Simulation summary

When Ni1 O12 P3 Sr1 Ti1 (space group R3) is calculated with r²SCAN+U, the energy separation between the spin-up and spin-down valence band maxima is 0.21 eV and the conduction band edge splitting ΔEc between spin channels is 2.26 eV.